Simulation summary

AuAl2 (Fm-3m), C at a vacancy of Au near Au on Al's site
functional: r2SCAN
remark: not checked against measurements
E_f − E_f(C_Al): -1.89 eV